Within r²SCAN + spin-orbit coupling, conduction-band electrons in TiRuRhGa in F-43m (remark: The undoped crystal's own electrons and holes change the coefficient by 10 μV/K or more up to 10²¹ per cm³ at 300 K, up to 10²¹ at 600 K and up to 10²¹ at 900 K, and the second set's often at heavier doping and lower temperature too. Those values hang on the overlap, and on giving electrons and holes the same relaxation time. HSE06 gives these bands a gap of 0.09 eV) is found to have a highest power factor normalised by the relaxation time at 300 K of 17 ×10¹⁰ W/(m K² s), a highest power factor normalised by the relaxation time at 600 K of 38 ×10¹⁰ W/(m K² s) and a highest power factor normalised by the relaxation time at 900 K of 42 ×10¹⁰ W/(m K² s).
Within r2SCAN, Na<sub>2</sub>ZnSi<sub>2</sub>O<sub>6</sub> in Fdd2 is found to have a refractive index for polarisation parallel to the a-axis of 1.581, a n (E ∥ b) of 1.579 and an index of refraction for c-polarized light of 1.586.
L12 Pt<sub>3</sub>In in Pm-3m (at 300 K) was studied in r2SCAN, where its percentage ratio of third-order to harmonic forces under classical thermal sampling equals 17, its 4ph percentage of the scattering rate of heat-carrying modes equals 9 and its Wigner coherence term as a percentage of total κ<sub>L</sub> equals 4.
InGaO<sub>3</sub> II was studied in r2SCAN, where its explicit (electron-phonon) part of the temperature derivative of the energy gap at 300 K equals -0.65 meV/K, its constant-volume zero-point band-gap renormalisation equals -378 meV and its fixed-lattice el-ph ΔE<sub>g</sub>(300 K) including ZPR equals -479 meV.